First-principles data

At the r2SCAN+rVV10 level, Co₂Ru₄Ge₂Si (Amm2, orthorhombic) (remark: doubtful: the cell and its end members may not have kept one structure) shows a mixing energy relative to Ru₆Ge₂Si and Co₆Ge₂Si in the P6̄2m structure of -51.50 meV/atom.